Simulation summary

We ran r2SCAN + SOC on K₂AgSb (Cmcm, orthorhombic) (remark: The undoped crystal's own electrons and holes change the coefficient by 10 μV/K or more up to 10¹⁸ per cm³ at 900 K, and the second set's often at heavier doping and lower temperature too. Those values hang on the gap, and on giving electrons and holes the same relaxation time. r2SCAN usually makes a gap too narrow. HSE06 gives these bands a gap of 1.67 eV) and found that its number density of carriers of each sign without doping at 900 K is 2.8e+16 per cm³.
When SrYCuTeS₂ (Cmcm, orthorhombic) is calculated with r2SCAN + SOC (remark: The undoped crystal's own electrons and holes change the coefficient by 10 μV/K or more up to 10¹⁸ per cm³ at 900 K, and the second set's often at heavier doping and lower temperature too. Those values hang on the gap, and on giving electrons and holes the same relaxation time. r2SCAN usually makes a gap too narrow. HSE06 gives these bands a gap of 1.42 eV), the number density of carriers of each sign without doping at 600 K is 8.1e+15 per cm³ and the number density of carriers of each sign without doping at 900 K is 3.2e+17 per cm³.